Formula, Symmetry, System, Functional, Result
LuMgCo2B8, Amm2, -, "PBEsol, Reuss's bound at 300 K", Reuss bulk modulus at 300 K by PBEsol 207.9 GPa
B3 Cl1 Na4 O12 Si3, "P4̄3n, no. 218", -, r2SCAN+rVV10, bulk modulus 99 GPa; shear modulus 47 GPa; Young's modulus 121 GPa
Ca2ZnN2, I4/mmm, -, "an independent-particle absorption spectrum (r2SCAN, shifted to HSE06's gap)", birefringence at 589 nm 0.688; refractive index at 589 nm 2.60; calculated height of the onset of absorption above the band gap 0.96 eV
As3 Bi1 Ge1 Rh6, "P6̄m2, no. 187", -, DFT (r2SCAN), energy of formation -0.4 eV/atom
cubic perovskite TlMnF₃, -, -, DFT (r2SCAN), energy of formation -2.5 eV/atom
β-PtO₂, "Pnnm, no. 58", "temperature: 300, grain: 20, mass of: Pt, mass: 73.0", "Boltzmann equation in r2SCAN, with Pt's mass set to 73", "mean lattice thermal conductivity at 300 K by the Boltzmann equation in r2SCAN, with one element's mass changed 90.74 W/(m K); lattice thermal conductivity in its best direction at 300 K by the Boltzmann equation in r2SCAN, with one element's mass changed 128.5 W/(m K); lattice thermal conductivity in its worst direction at 300 K by the Boltzmann equation in r2SCAN, with one element's mass changed 70.66 W/(m K); ratio of the best direction's lattice thermal conductivity to the worst's at 300 K by the Boltzmann equation in r2SCAN, with one element's mass changed 1.82; mean lattice thermal conductivity with one isotope of each element at 300 K by the Boltzmann equation in r2SCAN, with one element's mass changed 91.58 W/(m K); mean width of the phonons, as a share of their frequency, at 300 K by the Boltzmann equation in r2SCAN, with one element's mass changed 0.4 %"
Ca1 N2 Zn2, "P3̄m1, no. 164", -, DFT (r2SCAN), "hole mass in the heaviest direction 1.55 mₑ; holes' distance to the next band at their edge 0.00 eV; electrons' least distance to the next band, among the states near their edge 2.47 eV; holes' least distance to the next band, among the states near their edge 0.00 eV; mean mass of the heavier carrier 0.73 mₑ"
tetragonal CsPb₂Br₅, -, -, DD-r2SCANH with spin-orbit coupling, excess of the least direct gap over the band gap by DD-r2SCANH 0.21 eV
Li1 O6 Sb1 Sc2, "R3, no. 146", -, G0W0 with spin-orbit coupling, calculated band gap 6.5 eV
P1 Ru1 Th1, "Pnma, no. 62", -, DFT (r2SCAN), density 10.57 g/cm³; energy above competing phases 129 meV/atom; cohesive energy 6.25 eV/atom; states at Fermi level 0.67 per eV per atom
As1 Ca2 O6 Sc1, "C2/m, no. 12", -, hybrid DFT (HSE06), calculated band gap 5.1 eV
Al1 Cs2 H5, "P4/mmm, no. 123", -, mBJ, calculated band gap in mBJ 5.19 eV
As1 Bi1 Ge1 O6, "R3, no. 146", -, "a calculation of effective masses (r2SCAN on HSE06's structure, without spin-orbit coupling)", mean hole mass in r2SCAN 2.19 mₑ; density-of-states mass of the electrons 0.42 mₑ; electron mass in the lightest direction 0.40 mₑ; electron mass in the heaviest direction 0.45 mₑ; electrons' distance to the next band at their edge 2.20 eV; density-of-states mass of the holes 9.91 mₑ
Ca1 N2 Sn2, "P3̄m1, no. 164", -, DFT (r2SCAN), energy of formation -0.4 eV/atom
Co1 Cu2 O4 Rh1, "C2/m, no. 12", -, DFT (r2SCAN), density 6.83 g/cm³; energy above competing phases 14 meV/atom; cohesive energy 4.61 eV/atom
GeClF, P212121, -, r2SCAN+rVV10, volume 21 Å³/atom